Computed values

According to DFT (r2SCAN), La3Ni3Si7 [Amm2] has a magnetization M of 0.0 μB/atom.
At the DFT (r2SCAN) level, Na2Sn2S3 [Cm] shows a magnetization M of 0.0 μB/atom.
At the DFT (PBEsol) level, Li2Ir intermetallic [P6/mmm] shows a magnetization M of 0.0 μB/atom.
At the r²SCAN+rVV10 level, Cs8AuTl6In5 intermetallic [P6_3/m] shows a magnetization M of 0.0 μB/atom.
According to r²SCANh, Ag2CdGeS4 [Pmn2_1] has a magnetization M of 0.0 μB/atom.
According to DFT (r2SCAN), SiB4O8 [C2] has a magnetization M of 0.0 μB/atom.
At the DFT (r2SCAN) level, manganese iron telluride (Mn3FeTe4) [P-3m1] shows a magnetization M of 0.1 μB/atom.
According to r²SCAN+rVV10, chalcopyrite CdSnP2 has a magnetization M of 0.0 μB/atom.
According to DFT (r2SCAN), hafnium molybdenum carbide (Hf2MoC3) [P6_3/mmc] has a magnetization M of 0.0 μB/atom.
At the r²SCAN+rVV10 level, Ge4Te3Se [P63mc] shows a magnetization M of 0.0 μB/atom.
According to DFT (r2SCAN), Tl2Ta2Si3O12 [P2_13] has a magnetization M of 0.0 μB/atom.
At the DFT (r2SCAN) level, Au8Si3 [Ibam] shows a magnetization M of 0.0 μB/atom.
According to DFT (r2SCAN), HfTi2Nb4Mo intermetallic [C2/m] has a magnetization M of 0.0 μB/atom.
According to r²SCAN+rVV10, rubidium silver tantalum selenide (Rb2AgTaSe4) [Fddd] has a magnetization M of 0.0 μB/atom.
At the DFT (r2SCAN) level, Ti3Mn4FeCo4Ge4 [R3m] shows a magnetization M of 0.3 μB/atom.
At the DFT (r2SCAN) level, Tc4Os4CN [P-6m2] shows a magnetization M of 0.0 μB/atom.